Computed values

At the DFT (r2SCAN) level, Fe5VSi2 (R-3m) shows a largest local spin moment inside an integration sphere of 2.86 Bohr magnetons.
At the DFT (r2SCAN) level, Ga3Pt3Mg (R-3) shows a Fermi-level DOS projected onto Pt 5d orbitals (per eV per Pt atom) of 0.17, a Fermi-level DOS projected onto Ga 4s orbitals (per eV per Ga atom) of 0.047 and a Fermi-level DOS projected onto Ga 4p orbitals (per eV per Ga atom) of 0.28.
At the DFT (r2SCAN) level, Pd3ZrSc2 (P4/mmm) shows an enthalpy of formation of -0.80 eV/atom.
According to DFT (r2SCAN), Ni2PdPtGe2 (P4mm) has an optical dielectric constant (real part, 633 nm) of 0.14 and an optical dielectric constant (imaginary part, 633 nm) of 19.